compound & symmetry & case & method & lowest optical phonon at the zone centre (negative if imaginary) [cm⁻¹] \\
\hline
alpha-zirconium & - & - & PBE & 75.40 \\
Cd2HgZnSe4 & P3m1 & - & PBE & 22.17 \\
hexagonal close-packed aluminum & - & -2.4% equibiaxial strain in (0001), other strain components zero & SevenNet-l3i5 (machine-learned potential) & 136.8 \\
RuNiGe2 & P4/mmm & +3% biaxial strain in the (001) plane & SevenNet-0 (machine-learned potential) & -71.64 \\